DFT results

harmonic transition-state theory on RPBE//rev-vdW-DF2 run on elementary step Ir(CH2CHCH2)3* + * → Ir(CH2CHCH2)2(CH2CHCH)* + H* on Ir(100) finished: log10 k_fwd (s⁻¹) at 200 °C = 9.0, log10 k_fwd (s⁻¹) at 300 °C = 9.8, log10 k_fwd (s⁻¹) at 400 °C = 10.4, log₁₀(k_−1/s⁻¹), reverse step, per site with θ = 1 for each reacting adsorbate, T = 300 °C = -14.0, reactive sticking coefficient at 300 °C (log10) = -6.3